Calculated properties

Formula	Space group	Case	Functional	Result
Cd1 P1 Sb1 Sr2	Cmc2<sub>1</sub>	carriers: holes	HSE06 with spin-orbit coupling where it matters, averaged at 300 K, over all directions	average hole effective mass (HSE06) 0.485 mₑ
Ba3Al3N5	C2/c	-	r²SCAN	D<sub>calc</sub> 5.04 g/cc; formation energy with respect to competing phases 17 meV/atom; crystal binding energy relative to isolated atoms 4.91 eV per atom
Nb1 O5 V1	Cc	(11-1) surface	r²SCAN	E<sub>surf</sub> 0.65 J/m²
Al2 Mg1 N4 Si1	I-42m	-	HSE	theoretical electronic band gap 4.48 eV